Computed values

Compound & Symmetry & Theory & Modulus of rigidity [GPa] & Young's modulus of elasticity [GPa] \\
\hline
V3GaB8 & P-6m2, no. 187 & DFT (PBEsol) & 148 & 364 \\
Sc7Ti4N12 & P-1, no. 2 & r2SCAN meta-GGA & 155 & 374 \\
ScMg7N2 & P-3m1 & DFT (PBEsol) & 36 & 89 \\
ZnAl4As4S & R3m, no. 160 & r2SCAN meta-GGA & 43 & 108 \\
Cu2HgSiTe3S & Cm, no. 8 & r2SCAN+rVV10 & 24 & 64 \\
Hf6O2N & P-31m, no. 162 & r2SCAN meta-GGA & 123 & 304 \\
MgAl2SiP4 & I-4, no. 82 & r2SCAN+rVV10 & 44 & 114 \\
NiAlSi & Ima2, no. 46 & r2SCAN meta-GGA & 76 & 195 \\
MgGaTiN3 & Cc, no. 9 & r2SCAN meta-GGA & 71 & 186 \\
BaSr3In6Ga2Ge15 & R3, no. 146 & r2SCAN meta-GGA & 27 & 68 \\
GdTiTaO6 & Pna21, no. 33 & r2SCAN+U & 98 & 251 \\
TaBeB & P-6m2, no. 187 & r2SCAN meta-GGA & 239 & 546 \\